| compound | space group | case | method | remark | highest-frequency Γ mode without LO–TO splitting [1/cm] |
|---|---|---|---|---|---|
| Al4Sb3As | R-3m | at 3 GPa | r2SCAN | without LO-TO splitting | 299 |
| AuAg₂In | I4̄m2 | - | PBEsol | without LO-TO splitting | 154 |
| SnGe | P3m1 | - | PET-OMat-S (machine-learned potential) | without LO-TO splitting | 224 |
| LaLiOSe | P4/nmm | - | SevenNet-l3i5 (machine-learned potential) | without LO-TO splitting | 472 |
| MgAu5 | P-62m | - | PET-OMat-S (machine-learned potential) | without LO-TO splitting | 209 |
| ordered CuAlSe₀.₅S₁.₅ | C2 | - | HSE06 | without LO-TO splitting | 438 |
| Ca5B3O9F | Cm | at 8 GPa | PBEsol | without LO-TO splitting | 1382 |
| ordered GaP₀.₄As₀.₆ | I4̄m2 | fixed In₅P₂As₃ cell | GFN1-xTB (tight binding) | without LO-TO splitting | 259 |
| LaAuSe₂ | Pnnm | -3% (010) biaxial strain | r2SCAN | without LO-TO splitting | 230 |
| Zr₃AgZn₂ | P4/mmm | - | MACE-MPA-0 (machine-learned potential) | without LO-TO splitting | 177 |
| Ca2RhAgGa | Imm2 | on the lattice of Ca2RhCuGa | PBEsol | without LO-TO splitting | 272 |
| Mg3Pb4S7 | R-3m | +2.25% uniaxial strain along [0001] | PBEsol | without LO-TO splitting | 325 |
| CoSb₂ | I4/mcm | - | BLYP | without LO-TO splitting | 135 |
| Ni6TaSb | Cmmm | - | r2SCAN | without LO-TO splitting | 270 |
| Ag₂AsS₃ | Imm2 | -1.5% (100) biaxial strain | HSE06 | doubtful: it relaxed to a cell whose proportions differ from the given one's by over 8%; without LO-TO splitting | 402 |
| Na₂ZnSnS₄ | I4̄2m | - | PET-OMAD-S+D3(BJ) (machine-learned potential) | without LO-TO splitting | 353 |
| AlBAs₂ | R3m | - | CHGNet 0.3.0 (machine-learned potential) | without LO-TO splitting | 462 |
| SrZnO2 | P4/mmm | - | SevenNet-l3i5 (machine-learned potential) | without LO-TO splitting | 456 |
| ZnCd2STe2 | C222 | - | PBEsol | without LO-TO splitting | 247 |
| P₂S₃ | P2₁/c | fixed As₂S₃ cell | rVV10 | without LO-TO splitting | 462 |
| MgY3S | Pm-3m | - | HSE06 | without LO-TO splitting | 396 |
| Ca2Au2AsP | P3m1 | +3.6% shear strain between [0001] and [11-20] | SG4 | without LO-TO splitting | 228 |
| ordered Ga₀.₅Al₁.₅PBi | R3m | (0001) in-plane biaxial strain of +1.5%, no out-of-plane cell relaxation | r2SCAN | without LO-TO splitting | 420 |
| Ca₂AgInTe₄ | I4̄2m | - | PET-MAD-S 1.6+D3(BJ) (machine-learned potential) | without LO-TO splitting | 214 |